First-principles data

r2SCAN+rVV10 with HSE06 band edges predicts that a native selenium interstitial in tetragonal Zn$_{2}$SnSe$_{4}$ [I$\bar{4}$] has a unpaired electrons (charge +2) of 0.00, a unpaired electrons (charge +1) of 1 and a unpaired electrons (charge 0) of 0.00.

DFT (r2SCAN) predicts that a dilute boron atom occupying a germanium lattice site in orthorhombic dinickel germanide has a heat of solution at saturation of 0.81 eV and a change of volume of -7.3 Å³ per solute atom.